Computed values

At the DD-PBE0 on HSE06 geometries level, C on O's site next to Ca on Al's site in alpha-Al2O3 (space group R-3c) (charge -1, spin 1, about C1 symmetry, nucleus: Al with 5 O at 1.85 to 1.98 Å and 1 C at 2.08 Å, 2.08 Å from the atom with the most spin) shows a quadrupole coupling eQVzz/h of ²⁷Al of -3.43 MHz and a net spin on the atom (in its Voronoi cell) of 0.064 electrons.
According to r2SCAN on r2SCAN+rVV10 geometries, a surface Zn atom (bonded to 3 O, and to Cl of the adsorbate; 1.3 Å below the adsorbate-free surface's top heavy atom) beside reacted SiH2Cl2 (split into ClH2Si (on O) and Cl (on Zn)) on hydroxylated (0001) slab of wurtzite ZnO (bridging OH: 5.6 nm⁻²) (θ = 0.92 nm⁻²) (remark: the slab has an unscreened polarization field; other products may be lower) has a Bader charge of Zn (ground state) of 1.25 e and a Bader charge of Zn (with the core hole, counting its charge) of 1.82 e.
At the HSE06 on r2SCAN geometries level, a metal with a share of the trapped electrons at interstitial H (charge -1; with two electrons trapped on metals) in a-InGaZnO4 (low density, 4.75 g/cc) (remark: such values missed their lab check, which had only other elements; a learned potential made the glass; some sites may ionize in a larger cell; some sites include a lasting rearrangement of the glass; most sites are probably less stable than at charge +1) shows a size of the quadrupole coupling C_Q of ¹¹⁵In (mean over 33 sites where that is In) of 330 MHz, a size of the quadrupole coupling C_Q of ¹¹⁵In (lowest of 33 sites where that is In) of 165 MHz, a size of the quadrupole coupling C_Q of ¹¹⁵In (highest of 33 sites where that is In) of 518 MHz, a scatter (1σ) of the size of the quadrupole coupling C_Q of ¹¹⁵In (over 33 sites where that is In) of 88 MHz and a size of the quadrupole coupling C_Q of ¹¹⁵In (mean over the 18 sites where it's bonded to 3 O) of 336 MHz.
According to RPBE//rev-vdW-DF2, the reaction Rh(EtCp)(cod)* + O* → Rh(cyclo[CCH2CH2CHCHCH2CH2CH])(EtCp)* + OH* on Rh(100) (cod: 1,5-cyclooctadiene) (remark: this method puts whole depositions too far uphill; an adsorbed state has a lower form, perhaps behind a barrier; an adsorbate's ring lies on the surface, and has nearly left its metal) has a reaction energy (each species adsorbed separately) of -1.02 eV.
At the optB88-vdW//rev-vdW-DF2 level, the reaction Ti(N(CH3)2)4(g) + SiH4(g) → TiSi(s) + 4 CH3NCH2(g) + 4 H2(g) (remark: this method missed its lab check, putting depositions too far uphill) shows an electronic reaction energy of 5.15 eV, a reaction free energy with each gas at 1 bar (200 °C) of 0.59 eV, a reaction free energy with each gas at 1 bar (300 °C) of -0.20 eV and a reaction free energy with each gas at 1 bar (400 °C) of -1.01 eV.
According to HISS, P on Si's site next to interstitial H in alpha-quartz SiO2 (space group P3221) (net spin 0 μB at charge 0 and 1 μB at charge -1) (remark: one charge is never the lowest (negative U); one vibration describes it poorly; from an extrapolated curve; such values missed their lab check) has a Huang Rhys factor (charge -1, from the geometry of charge 0) of 100.
According to RPBE on rescaled r2SCAN geometries, one additional N atom incorporated in an amorphous Ta50C25N25 matrix (mean of per-cell values, equilibrium occupation probability of 0.5 for the minimum-energy site, ideal gaseous N2) (remark: not checked against measurements; a most stable site has a host atom moved to another place, and a lower one may have been missed; a cell of the glass isn't fully settled; a learned potential made the glass) has a log10 of the gas pressure in bar (25 °C) of -35.0, a log10 of the gas pressure in bar (100 °C) of -26.1 and a log10 of the gas pressure in bar (400 °C) of -10.5.
According to HSE06, the complex formed by a substitutional scandium impurity at the hafnium site and an oxygen monovacancy in HZO (space group Pc) (polar orthorhombic phase, Hf and Zr in alternate (001) planes, charge +2, spin 1/2, on the O site with 2 Hf and 1 Zr at a mean 2.11 Å, about C1 symmetry, nucleus: Zr with 7 O at 2.09 to 2.22 Å, 2.17 Å from the atom with the most spin) (remark: the isotropic part is numerically unsure by about 3 MHz; the isotropic part lacks core polarization) has a principal ⁹¹Zr hyperfine value (smallest in size) of 11.3 MHz, a principal ⁹¹Zr hyperfine value (middle in size) of 11.7 MHz and a principal ⁹¹Zr hyperfine value (largest in size) of 13.2 MHz.